compound	symmetry	system	observed	theory	calculated band-gap energy [eV]
brookite TiO2	Pbca	-0.8% uniaxial strain along [001]	unstrained TiO2 (brookite, Pbca): band gap 3.3 eV	DFT-r2SCAN	2.7
Ge2BiSbSe5	Cm	-	-	evGW@r2SCAN	0.3
titanium niobium nitride (TiNb2N)	P4/nmm	-	-	DFT (LDA)	0.0
MgCd2S2Se	I-4m2	-	-	DFT-HSE06	2.4